compound	functional	shortest bond from adsorbate Ni to surface Si [Å]	shortest bond from adsorbate Ni to surface Ni [Å]	shortest bond from adsorbate C to surface Ni [Å]	longest Ni-C bond length within the adsorbate [Å]	longest C-O bond length within the adsorbate [Å]
Ni(CO)2 on the Ni/Si-terminated NiSi(010) surface (b < a < c setting)	rev-vdW-DF2	2.27	2.44	1.86	2.01	1.17